Crystal; Space group; System; Functional; Remark; Top optical phonon [cm⁻¹]
Ge3Si; P-3m1; +2% biaxial strain in the (11-20) plane, other dimensions held; Tersoff (force field); without LO-TO splitting; 410